hybrid DFT (HSE06) run on N substituting for O, with H added, near the a-Al2O3/a-InGaZn4O7 interface, a-InGaZn4O7 side of interface 1, d = 2.2 Å (remark: one site in one model; the glass itself may hold the carrier; the passivant doesn't stay bonded at the defect; includes a wider rearrangement of the stack; an unsure charge correction; its depth differs with its charge; this method missed its lab check) finished: transition level above valence band of amorphous InGaZn4O7 (+6/+5) = 0.97 eV
HISS run on near-interfacial F_i defect in an a-HfO2/a-InGaZn4O7 stack, amorphous InGaZn4O7 layer, 0.4 Å away from interface 2, bonded to 2 hafnium atom(s) when the charge is +1 and 1 when it is -1 (remark: one site in one model; a metastable level in HSE06; the glass itself may hold the carrier; includes a wider rearrangement of the stack; involves a charge at which the stack's own anions bond to each other; the defect moves or rebonds away from this site; not converged with the cell's size; the same calculation in HSE06 missed its lab check) finished: transition level above valence band of amorphous InGaZn4O7 (+1/0) = 3.07 eV